DFT results

At the r²SCAN level, Zn2CaP2 (P-3m1, no. 164) shows a density ρ of 4.07 g/cm^3, an energy relative to competing phases of -104 meV atom⁻¹ and an E_coh of 3.21 eV per atom. According to r2SCAN+rVV10, α-cadmium diphosphide has a density ρ of 4.18 g/cm^3, an energy relative to competing phases of -29 meV atom⁻¹ and an E_coh of 2.98 eV per atom. Experiment gives it a density of 4.19 g/cm³ (α, single crystal, directly measured density). According to r²SCAN, Y2BaSi2O7F2 (P-1, no. 2) has a density ρ of 4.63 g/cm^3, an energy relative to competing phases of -6 meV atom⁻¹ and an E_coh of 6.59 eV per atom. According to r²SCAN, ordered Ta0.5Nb0.5O2 (C2/m, no. 12) has a density ρ of 6.90 g/cm^3, an energy relative to competing phases of 58 meV atom⁻¹ and an E_coh of 7.11 eV per atom. According to r²SCAN, Li3Au3Sn2 (P-4m2) has a density ρ of 9.95 g/cm^3, an energy relative to competing phases of 24 meV atom⁻¹, an E_coh of 3.12 eV per atom and an electronic density of states at the Fermi level N(E_F) of 0.26 per eV per atom. According to r²SCAN, Ga2ZrMg (P4/mmm, no. 123) has a density ρ of 5.93 g/cm^3, an energy relative to competing phases of 8 meV atom⁻¹, an E_coh of 3.75 eV per atom and an electronic density of states at the Fermi level N(E_F) of 0.27 per eV per atom. According to r²SCAN, potassium yttrium carbonate (C2/c, no. 15) has a density ρ of 3.17 g/cm^3, an energy relative to competing phases of -46 meV atom⁻¹ and an E_coh of 6.05 eV per atom. According to r²SCAN, titanium(III) nitride has a density ρ of 5.42 g/cm^3, an energy relative to competing phases of -67 meV atom⁻¹, an E_coh of 6.68 eV per atom and an electronic density of states at the Fermi level N(E_F) of 0.41 per eV per atom. In the lab, it shows a density of 5.3 g/cm³ and a cohesive energy of 6.6 eV per atom (NaCl type). According to r2SCAN+rVV10, SnLa2Se (I4_1/amd, no. 141) has a density ρ of 6.18 g/cm^3, an energy relative to competing phases of 11 meV atom⁻¹, an E_coh of 5.26 eV per atom and an electronic density of states at the Fermi level N(E_F) of 0.22 per eV per atom. According to r²SCAN, Fe4LuGe2 (Pnnm, no. 58) has a density ρ of 8.82 g/cm^3, an energy relative to competing phases of 28 meV atom⁻¹, an E_coh of 4.67 eV per atom and an electronic density of states at the Fermi level N(E_F) of 0.45 per eV per atom. At the r²SCAN level, orthorhombic CoMnSi (Pnma, no. 62) shows a density ρ of 6.55 g/cm^3, an energy relative to competing phases of -11 meV atom⁻¹, an E_coh of 4.67 eV per atom and an electronic density of states at the Fermi level N(E_F) of 0.21 per eV per atom. According to r²SCAN, Sn2Zn2Sb3N (C2, no. 5) has a density ρ of 6.03 g/cm^3, an energy relative to competing phases of 134 meV atom⁻¹, an E_coh of 2.71 eV per atom and an electronic density of states at the Fermi level N(E_F) of 0.02 per eV per atom. At the r²SCAN level, MgBa2AsP (Cmc2_1, no. 36) shows a density ρ of 4.24 g/cm^3, an energy relative to competing phases of 0 meV atom⁻¹ and an E_coh of 3.65 eV per atom. According to r²SCAN, Bi2Pt2O7 (Fd-3m) has a density ρ of 10.79 g/cm^3, an energy relative to competing phases of 11 meV atom⁻¹ and an E_coh of 4.23 eV per atom. According to r2SCAN+D4, ordered W0.25Mo0.75Se2 (P-6m2, no. 187) has a density ρ of 7.25 g/cm^3 and an energy relative to competing phases of 1 meV atom⁻¹. According to r²SCAN, FeGe (P4/mmm) has a density ρ of 8.50 g/cm^3, an energy relative to competing phases of 321 meV atom⁻¹, an E_coh of 4.00 eV per atom and an electronic density of states at the Fermi level N(E_F) of 0.36 per eV per atom. At the r²SCAN level, TiTaC2 (R-3m) shows a density ρ of 9.86 g/cm^3, an energy relative to competing phases of 10 meV atom⁻¹, an E_coh of 7.86 eV per atom and an electronic density of states at the Fermi level N(E_F) of 0.28 per eV per atom. At the PBEsol level, Nb2CP (P63/mmc) shows a density ρ of 7.13 g/cm^3, an energy relative to competing phases of 7 meV atom⁻¹ and an electronic density of states at the Fermi level N(E_F) of 0.33 per eV per atom. Experiment gives it a density of 7.09 g/cm³ (theoretical density from lattice parameters). According to r²SCAN, Mn5Ni8Sn3 (Pm-3m) has a density ρ of 8.54 g/cm^3, an energy relative to competing phases of 33 meV atom⁻¹, an E_coh of 4.18 eV per atom and an electronic density of states at the Fermi level N(E_F) of 0.67 per eV per atom. According to r²SCAN, GdCuAs2 (P4/nmm) has a density ρ of 8.09 g/cm^3, an energy relative to competing phases of -38 meV atom⁻¹, an E_coh of 4.33 eV per atom and an electronic density of states at the Fermi level N(E_F) of 0.22 per eV per atom. According to r²SCAN, Al5CuMo2 (P4/mmm, no. 123) has a density ρ of 5.59 g/cm^3, an energy relative to competing phases of 50 meV atom⁻¹, an E_coh of 4.45 eV per atom and an electronic density of states at the Fermi level N(E_F) of 0.10 per eV per atom. According to r2SCAN+D4, cubic germanium(II) telluride has a density ρ of 6.34 g/cm^3. In experiments on GeTe (Fm-3m), the density is 6.14 g/cm³ (halite). According to r²SCAN, HfGe2 (Cmcm) has a density ρ of 10.07 g/cm^3, an energy relative to competing phases of -20 meV atom⁻¹, an E_coh of 5.19 eV per atom and an electronic density of states at the Fermi level N(E_F) of 0.26 per eV per atom. At the r²SCAN level, ordered Hf0.5Zr0.5 (Pmma, no. 51) shows a density ρ of 9.77 g/cm^3, an energy relative to competing phases of 32 meV atom⁻¹, an E_coh of 6.02 eV per atom and an electronic density of states at the Fermi level N(E_F) of 0.66 per eV per atom. At the r²SCAN level, La4Ba3O9 (R3, no. 146) shows a density ρ of 5.83 g/cm^3, an energy relative to competing phases of 55 meV atom⁻¹ and an E_coh of 6.26 eV per atom. At the r²SCAN level, CuZrGe2 (P4/nmm, no. 129) shows a density ρ of 7.55 g/cm^3, an energy relative to competing phases of -15 meV atom⁻¹, an E_coh of 4.84 eV per atom and an electronic density of states at the Fermi level N(E_F) of 0.40 per eV per atom. According to r²SCAN, Ti6C5 (C2/m, no. 12) has a density ρ of 4.72 g/cm^3, an energy relative to competing phases of -23 meV atom⁻¹, an E_coh of 7.00 eV per atom and an electronic density of states at the Fermi level N(E_F) of 0.27 per eV per atom. According to r²SCAN, Sc2MoAl3 (R-3m) has a density ρ of 4.08 g/cm^3, an energy relative to competing phases of -6 meV atom⁻¹, an E_coh of 4.54 eV per atom and an electronic density of states at the Fermi level N(E_F) of 0.52 per eV per atom. At the r²SCAN level, SnIn2ZnO6 (Ibca, no. 73) shows a density ρ of 6.84 g/cm^3, an energy relative to competing phases of 30 meV atom⁻¹ and an E_coh of 4.44 eV per atom. According to r²SCAN, AlSc3O6 (R-3, no. 148) has a density ρ of 3.90 g/cm^3, an energy relative to competing phases of -1 meV atom⁻¹ and an E_coh of 6.99 eV per atom. At the r2SCAN+rVV10 level, rock-salt lead monotelluride shows a density ρ of 8.13 g/cm^3, an energy relative to competing phases of -282 meV atom⁻¹ and an E_coh of 3.29 eV per atom. In the lab, it shows a density of 8.164 g/cm³ (altaite, 293 K) and a cohesive energy of 465 kJ/mol (heats of formation). At the r²SCAN level, GaSc (Cmcm, no. 63) shows a density ρ of 4.78 g/cm^3, an energy relative to competing phases of -35 meV atom⁻¹, an E_coh of 4.12 eV per atom and an electronic density of states at the Fermi level N(E_F) of 0.65 per eV per atom.